Computed values

Crystal; Space group; Case; Method; Remark; Result
Aurivillius-phase SrBi2Ta2O9; Cmc21; Ru(Bi); DFT (r2SCAN); the spin is unsure; "local moment on the Ru atom (charge +4, in its PAW sphere) 0.57 μB; local moment on the Ru atom (charge +2, in its PAW sphere) 1.91 μB; local moment on the Ru atom (charge +1, in its PAW sphere) 1.48 μB; local moment on the Ru atom (charge 0, in its PAW sphere) 0.85 μB"
MgAl2O4 spinel; -; Ru(i); DFT (r2SCAN); "the spin is unsure; a lower state may be missing"; "local moment on the Ru atom (charge +5, in its PAW sphere) 2.17 μB; local moment on the Ru atom (charge +3, in its PAW sphere) 0.82 μB; local moment on the Ru atom (charge +1, in its PAW sphere) 0.84 μB; local moment on the Ru atom (charge -1, in its PAW sphere) 0.81 μB"
cubic InAl3P4; P-43m; Ru(i), alloy with ordered site occupancies; DFT (r2SCAN); "the spin is unsure; a lower state may be missing"; "local moment on the Ru atom (charge 0, in its PAW sphere) 1.40 μB; local moment on the Ru atom (charge -1, in its PAW sphere) 0.69 μB"
ZrSiO4; I41/amd; Ru on Si's site; DFT (r2SCAN); the spin is unsure; "local moment on the Ru atom (charge +2, in its PAW sphere) 1.13 μB; local moment on the Ru atom (charge -2, in its PAW sphere) 1.54 μB; local moment on the Ru atom (charge -3, in its PAW sphere) 0.91 μB"